First-principles data

## Ga8InMg3 [P3m1, no. 156]
DFT (r2SCAN) results
In 5s orbital occupancy per atom: 1.3
DOS-weighted average of E − EF over occupied In 5s states: -4.40 eV
In 5p orbital occupancy per atom: 1.7
DOS-weighted average of E − EF over occupied In 5p states: -4.16 eV
Ga 4s orbital occupancy per atom: 1.2
DOS-weighted average of E − EF over occupied Ga 4s states: -6.00 eV

## Ga2Cu2Sc [Immm, no. 71]
DFT (r2SCAN) results
Ga 4p orbital occupancy per atom: 2.6
DOS-weighted average of E − EF over occupied Ga 4p states: -3.20 eV

## LuTlSe2 [R-3m, no. 166]
r2SCAN+rVV10 results
Tl 6s orbital occupancy per atom: 1.9
band center ε_6s − E_VBM of occupied Tl states: -5.14 eV
Tl 6p orbital occupancy per atom: 0.9
Lu 5d orbital occupancy per atom: 1.9
Lu 4f orbital occupancy per atom: 14
band center ε_4f − E_VBM of occupied Lu states: -5.20 eV

## Ir3Rh3Sc2 [Pmmm, no. 47]
DFT (r2SCAN) results
Sc 3d orbital occupancy per atom: 1.9
DOS-weighted average of E − EF over occupied Sc 3d states: -2.73 eV
Rh 4d orbital occupancy per atom: 8.3
DOS-weighted average of E − EF over occupied Rh 4d states: -2.63 eV
Ir 5d orbital occupancy per atom: 8.0
DOS-weighted average of E − EF over occupied Ir 5d states: -2.88 eV

## RuPdZnGa [Pmmm]
DFT (r2SCAN) results
Ru 4d orbital occupancy per atom: 7.7
DOS-weighted average of E − EF over occupied Ru 4d states: -1.87 eV
Pd 4d orbital occupancy per atom: 9.4
DOS-weighted average of E − EF over occupied Pd 4d states: -3.34 eV
Zn 3d orbital occupancy per atom: 10
DOS-weighted average of E − EF over occupied Zn 3d states: -7.08 eV

## Ga4Pd2Mg3 [C2/m, no. 12]
DFT (r2SCAN) results
Pd 4d orbital occupancy per atom: 9.4
DOS-weighted average of E − EF over occupied Pd 4d states: -3.98 eV
Ga 4s orbital occupancy per atom: 1.2
DOS-weighted average of E − EF over occupied Ga 4s states: -6.87 eV
Ga 4p orbital occupancy per atom: 2.6
DOS-weighted average of E − EF over occupied Ga 4p states: -3.59 eV

## AgCu3Sc2 [P4mm, no. 99]
DFT (r2SCAN) results
Sc 3d orbital occupancy per atom: 2.0
DOS-weighted average of E − EF over occupied Sc 3d states: -2.04 eV
Cu 3d orbital occupancy per atom: 9.7
DOS-weighted average of E − EF over occupied Cu 3d states: -3.19 eV
Ag 4d orbital occupancy per atom: 9.7
DOS-weighted average of E − EF over occupied Ag 4d states: -5.46 eV

## ScWN3 [P21/m]
DFT (r2SCAN) results
Sc 3d orbital occupancy per atom: 1.3
band center ε_3d − E_VBM of occupied Sc states: -2.52 eV
W 5d orbital occupancy per atom: 3.4
band center ε_5d − E_VBM of occupied W states: -3.95 eV
N 2p orbital occupancy per atom: 4.1
band center ε_2p − E_VBM of occupied N states: -2.60 eV

## Ga2PtIr [P4/mmm, no. 123]
DFT (r2SCAN) results
Ir 5d orbital occupancy per atom: 8.1
DOS-weighted average of E − EF over occupied Ir 5d states: -3.25 eV
Pt 5d orbital occupancy per atom: 8.9
DOS-weighted average of E − EF over occupied Pt 5d states: -4.38 eV
Ga 4s orbital occupancy per atom: 1.0
DOS-weighted average of E − EF over occupied Ga 4s states: -8.31 eV

## Sc8Ag2Al [C2/m]
DFT (r2SCAN) results
Sc 3d orbital occupancy per atom: 1.9
DOS-weighted average of E − EF over occupied Sc 3d states: -1.00 eV
Ag 4d orbital occupancy per atom: 9.7
DOS-weighted average of E − EF over occupied Ag 4d states: -5.27 eV
Al 3p orbital occupancy per atom: 2.9
DOS-weighted average of E − EF over occupied Al 3p states: -1.81 eV

## cadmium phosphorus triselenide [R-3, no. 148]
r2SCAN+rVV10 results
Cd 4d orbital occupancy per atom: 10
band center ε_4d − E_VBM of occupied Cd states: -8.09 eV
P 3p orbital occupancy per atom: 3.0
Se 4p orbital occupancy per atom: 4.6
band center ε_4p − E_VBM of occupied Se states: -2.43 eV

## InGaTiF6 [C2]
r2SCAN+U results
Ga 4p orbital occupancy per atom: 0.6
band center ε_4p − E_VBM of occupied Ga states: -3.38 eV
Ti 3d orbital occupancy per atom: 1.7
band center ε_3d − E_VBM of occupied Ti states: -5.78 eV
F 2p orbital occupancy per atom: 5.5
band center ε_2p − E_VBM of occupied F states: -4.73 eV

## Au(AsF6)F [P21/c]
r2SCAN+rVV10 results
Au 5d orbital occupancy per atom: 9.2
band center ε_5d − E_VBM of occupied Au states: -1.96 eV
As 4s orbital occupancy per atom: 0.6
band center ε_4s − E_VBM of occupied As states: -10.61 eV
As 4p orbital occupancy per atom: 0.9
band center ε_4p − E_VBM of occupied As states: -6.83 eV

## CuC5N2H5I [P-1, no. 2]
r2SCAN+rVV10 results
H 1s orbital occupancy per atom: 0.6
band center ε_1s − E_VBM of occupied H states: -6.61 eV
I 5p orbital occupancy per atom: 5.5
band center ε_5p − E_VBM of occupied I states: -2.79 eV

## AlInAuCa [Amm2, no. 38]
DFT (r2SCAN) results
Au 5d orbital occupancy per atom: 9.6
DOS-weighted average of E − EF over occupied Au 5d states: -5.41 eV
In 5s orbital occupancy per atom: 1.3
DOS-weighted average of E − EF over occupied In 5s states: -5.74 eV
In 5p orbital occupancy per atom: 2.6
DOS-weighted average of E − EF over occupied In 5p states: -2.78 eV

## TaTi3N4 [Pm-3m, no. 221]
DFT (r2SCAN) results
Ti 3d orbital occupancy per atom: 2.5
DOS-weighted average of E − EF over occupied Ti 3d states: -3.92 eV
Ta 5d orbital occupancy per atom: 3.2
DOS-weighted average of E − EF over occupied Ta 5d states: -5.22 eV
N 2p orbital occupancy per atom: 4.2
DOS-weighted average of E − EF over occupied N 2p states: -5.99 eV